VCr2Mn3 [P4/mmm] was studied in DFT-r2SCAN, where its lattice parameter a equals 2.814 Å, its lattice parameter c equals 8.439 Å, its D_calc equals 7.944 g/cc, its mean distance to the closest neighbouring atom equals 2.432 Å and its closest atom–atom distance equals 2.427 Å.
Within DFT-r2SCAN, Zn substituting for Al (site 4 of 6) in Al3AsSb2 [Pm] (1 in 12) is found to have a lattice parameter a of 7.353 Å, a unit-cell parameter b of 4.235 Å, a lattice parameter c of 10.42 Å, an average bond length at the dopant site (4 nearest neighbors) of 2.568 Å and a change in average atomic volume of -0.426 %.
Fe3CoPtNi [Amm2] was studied in DFT-PBEsol, where its lattice parameter a equals 3.577 Å, its unit-cell parameter b equals 3.627 Å, its lattice parameter c equals 10.79 Å, its D_calc equals 11.40 g/cc, its mean distance to the closest neighbouring atom equals 2.488 Å and its mean Pt–neighbor distance (12 nearest neighbors) equals 2.571 Å.
Within DFT-r2SCAN, Co_Pt (next to 3 In and 9 Pt) in Pt5In [P-62m] (6.67% Co-doped) is found to have a lattice parameter a of 4.852 Å, a lattice parameter c of 4.661 Å, an average bond length at the dopant site (12 nearest neighbors) of 2.777 Å and a change in average atomic volume of -0.905 %.
CuAuF5 [C2/c] was studied in r2SCAN+D3(BJ), where its lattice parameter a equals 6.821 Å, its unit-cell parameter b equals 8.013 Å and its lattice parameter c equals 6.835 Å.
Y3CuAl3 [P-1] was studied in DFT-r2SCAN, where its lattice parameter a equals 4.408 Å, its unit-cell parameter b equals 5.816 Å and its lattice parameter c equals 13.64 Å.
Ta_Fe in alpha-iron disilicide (1 of 8 replaced) was studied in DFT-PBEsol, where its lattice parameter a equals 2.745 Å, its lattice parameter c equals 5.127 Å, its average bond length at the dopant site (8 nearest neighbors) equals 2.498 Å and its change in average atomic volume equals 5.615 %.
Si_O in AgNCO [Cmcm] (1 of 8 replaced) was studied in r2SCAN+D3(BJ), where its lattice parameter a equals 3.846 Å, its unit-cell parameter b equals 10.84 Å, its lattice parameter c equals 5.787 Å, its average nearest-neighbor distance at the doped site equals 1.734 Å and its change in average atomic volume equals 2.627 %.
TiNiSnS3 [P2_1/m] was studied in r2SCAN+rVV10, where its lattice parameter a equals 7.208 Å, its unit-cell parameter b equals 3.490 Å, its lattice parameter c equals 9.541 Å, its D_calc equals 4.798 g/cc, its mean distance to the closest neighbouring atom equals 2.382 Å and its lattice parameter β (conventional cell) equals 112.0 deg.
Cu8Ge [I4/mmm] was studied in DFT-r2SCAN, where its lattice parameter a equals 7.610 Å, its lattice parameter c equals 3.679 Å, its D_calc equals 9.056 g/cc, its mean distance to the closest neighbouring atom equals 2.520 Å and its closest atom–atom distance equals 2.505 Å.
Within DFT-r2SCAN, NiAgAl2 [P4/mmm] is found to have a lattice parameter a of 2.895 Å, a lattice parameter c of 6.643 Å, a D_calc of 6.577 g/cc, a mean distance to the closest neighbouring atom of 2.561 Å and a closest atom–atom distance of 2.478 Å.
Within DFT-HSE06, CaH2O2 [P2_1/c] is found to have a lattice parameter a of 5.489 Å, a unit-cell parameter b of 6.080 Å and a lattice parameter c of 6.029 Å.
SrNb6Sn6 [P6/mmm] was studied in DFT-r2SCAN, where its lattice parameter a equals 5.819 Å and its lattice parameter c equals 9.712 Å.
Within DFT-r2SCAN, ordered In0.6Ga0.4P0.2Sb0.8 [Imm2] is found to have a lattice parameter a of 4.410 Å, a unit-cell parameter b of 4.423 Å, a lattice parameter c of 31.40 Å, a D_calc of 5.434 g/cc, a mean distance to the closest neighbouring atom of 2.683 Å and a closest atom–atom distance of 2.514 Å.
Within DFT-r2SCAN, In_Mg in MgV2O4 [I4_1/amd] (1 of 4 replaced) (remark: not the ground state) is found to have a lattice parameter a of 6.025 Å, a lattice parameter c of 8.371 Å, an average bond length at the dopant site (4 nearest neighbors) of 2.060 Å and a change in average atomic volume of 2.871 %.
Within DFT-r2SCAN, Hf_Sc in YSc2Al3N6 [P-3m1] (1 of 8 replaced) is found to have a lattice parameter a of 3.073 Å, a lattice parameter c of 15.17 Å, an average bond length at the dopant site (6 nearest neighbors) of 2.187 Å and a change in average atomic volume of -0.021 %.
Within DFT-r2SCAN, Sn_Sb in Sc2SbSe [P-6m2] (1 of 12 replaced) is found to have a lattice parameter a of 4.009 Å, a lattice parameter c of 6.735 Å, an average bond length at the dopant site (6 nearest neighbors) of 2.873 Å and a change in average atomic volume of 0.117 %.
Sr2SH2 [P-3m1] was studied in DFT-r2SCAN, where its lattice parameter a equals 4.216 Å, its lattice parameter c equals 6.888 Å, its D_calc equals 3.277 g/cc, its mean distance to the closest neighbouring atom equals 2.614 Å and its mean Sr–neighbor distance (4 nearest neighbors) equals 2.569 Å.
Ag2TeI6 [P-31m] was studied in HSE06+D3, where its lattice parameter a equals 7.436 Å, its lattice parameter c equals 7.064 Å, its D_calc equals 5.423 g/cc, its mean distance to the closest neighbouring atom equals 2.966 Å and its average interlayer spacing equals 7.064 Å.
Te_Se (site 1 of 3) in La6BiSe5 [C2/m] (1 of 15 replaced) was studied in DFT-r2SCAN, where its lattice parameter a equals 7.627 Å, its unit-cell parameter b equals 13.20 Å, its lattice parameter c equals 7.644 Å, its average bond length at the dopant site (6 nearest neighbors) equals 3.184 Å and its change in average atomic volume equals 1.138 %.
Within DFT-PBEsol, Al_Ni (site 1 of 6) in Mn4FeNi15 [P4/mmm] (6.67% Al-doped) is found to have a lattice parameter a of 3.538 Å, a lattice parameter c of 17.42 Å, an average bond length at the dopant site (12 nearest neighbors) of 2.489 Å and a change in average atomic volume of 1.426 %.
Within DFT-r2SCAN, Pd_Pt in Sr6PtNi [P-31c] (1 of 4 replaced) is found to have a lattice parameter a of 7.381 Å, a lattice parameter c of 14.23 Å, an average bond length at the dopant site (6 nearest neighbors) of 3.043 Å and a change in average atomic volume of 0.222 %.
Within DFT-r2SCAN, Au_Li in Li3BaNb4O12 [Im-3] (1 of 6 replaced) is found to have a lattice parameter a of 7.779 Å, an average bond length at the dopant site (4 nearest neighbors) of 2.336 Å and a change in average atomic volume of 2.257 %.
Ca_Rh in Ti2Rh [I4/mmm] (11.1% Ca-doped) was studied in DFT-r2SCAN, where its lattice parameter a equals 3.085 Å, its lattice parameter c equals 9.889 Å, its average bond length at the dopant site (8 nearest neighbors) equals 2.785 Å and its change in average atomic volume equals 3.180 %.